First-principles data

## Hf(NEtMe)4 adsorbed on bare CoSi2(111), ending in a Si-Co-Si trilayer, coverage 0.91 per nm², intact
r²SCAN+rVV10 results
shortest Hf(adsorbate)-Co(surface) bond length: 3.23 Å
shortest N(adsorbate)-Si(surface) bond length: 1.87 Å
largest adsorption-induced change in Hf-N bond length: 0.268 Å
largest adsorption-induced change in C-N bond length: 0.050 Å
largest adsorption-induced change in C-H bond length: -0.014 Å